Computed values

crystal  symmetry  case  functional  remark  calculated energy gap [eV]
AgSb2PSe2  I-4m2, No. 119  -  DFT-PBEsol  doubtful: it relaxed to a cell whose proportions differ from the given one's by over 8%  0.00
InSb4Se7  P-3m1, No. 164  in the InSb4Te7 lattice  r²SCAN+rVV10  -  0.00